## SnInO2 (R-3m)
DFT (PBEsol) results
softest optical mode frequency at q = 0 (negative if unstable): 46.24 cm-1

## wurtzite GaN (P63mc), +2.4% uniaxial strain along [1-100]
SOGGA11 results
strain energy per atom: 5.437 meV/atom
uniaxial stress σ (positive in tension): 6.519 GPa

## Heusler InNi2Zr (Fm-3m)
hybrid DFT (HSE06) results
volume: 15.4 Å^3/atom

## ZnTe (F-43m)
DFT-LDA results
calculated E_gap: 0.99 eV
measured: band gap 2.25 eV (zinc blende)

## WMoAgLaO8 (I-4)
DFT (r2SCAN) results
formation energy per atom: -2.41 eV/atom

## InScS2 (R-3m)
hybrid DFT (HSE06) results
softest optical mode frequency at q = 0 (negative if unstable): 42.55 cm-1

## BiVY2O8 (I-4m2)
HLE16 results
remark: doubtful
reciprocal of the direction-averaged inverse hole effective mass: 6.256 m_0

## PtV (P21/m), using the VNi cell parameters
CHGNet 0.3.0 (machine-learned potential) results
softest optical mode frequency at q = 0 (negative if unstable): 62.19 cm-1

## FeLiO2 (P2/c)
r²SCANh results
maximum site-projected spin moment: 4.022 μB
measured: FeLiO2 (tetragonal, I41/amd): ordered moment 4.5 μB (for Fe, 77 K)

## Ta2W5Nb (I4/mmm)
rMS-RPBEl results
calculated E_gap: 0.00 eV

## CdHgSTe (R3m)
DFT (r2SCAN) results
remark: without LO-TO splitting
top zone-centre optical mode: 255 cm-1

## KNaIn2IBr3 (Pm)
hybrid DFT (HSE06) results
highest phonon frequency at q = 0 for the cell used in the calculation: 135.8 cm-1
mixing enthalpy with respect to P2/m KNaIn2I4 and P2/m KNaIn2Br4: 1.337 meV/atom

## TiHfO4 (P2/c)
DFT (r2SCAN) results
remark: without LO-TO splitting
top zone-centre optical mode: 826 cm-1

## NbZr2B6 (P6/mmm)
DFT (PBEsol) results
calculated E_gap: 0.00 eV

## orthorhombic NiGe, uniaxial [010] strain of +3%
rev-vdW-DF2 results
density of states within about 0.2 eV of the Fermi energy: 0.325 states/eV per atom
uniaxial stress σ (positive in tension): 2.457 GPa

## NaSr2LaTe4 (P2/m)
DFT (PBEsol) results
volume: 34.6 Å^3/atom

## B5N3PAs (Imm2), 6 GPa
DFT (r2SCAN) results
unit cell dimension a: 2.844 Å
lattice constant b: 2.854 Å
cell length c: 20.09 Å
ρ_calc: 4.115 g/cm3
average nearest-neighbor distance ⟨dNN⟩: 1.716 Å
minimum first-shell distance around B: 1.648 Å

## Al2Cu3Ag (Cmmm)
DFT (PBEsol) results
density of states within about 0.2 eV of the Fermi energy: 0.250 states/eV per atom

## Mg2SrTeO6 (R-3)
MACE-MPA-0+D3(BJ) (machine-learned potential) results
volume: 12.7 Å^3/atom

## TlPbGaCl6 (P3)
MS2 results
formation energy per atom: -1.13 eV/atom

## Ba2N2Br (C2/c)
HISS results
calculated E_gap: 0.00 eV

## Al2GaInO6 (R3m)
evGW@r²SCAN results
calculated direct band gap: 5.050 eV

## InRbS2 (R-3m)
LAK results
formation energy per atom: -1.19 eV/atom

## NaIBr6 (R-3)
PBEsol+SOC results
volume: 32.0 Å^3/atom